DFT results

the reaction CCHC(C)CH(C)O* → CCHC(C)CHO* + C* on Ru(10-11); harmonic transition-state theory on rev-vdW-DF2 (remark: this method missed its lab check on barriers); log10 of the forward rate constant in s⁻¹ at 200 °C: 8.4; log10 of the forward rate constant in s⁻¹ at 300 °C: 9.3; log10 of the forward rate constant in s⁻¹ at 400 °C: 9.9; log10 of the reverse rate coefficient in s⁻¹ per surface site at 300 °C, for unit coverages of the reacting species: -0.7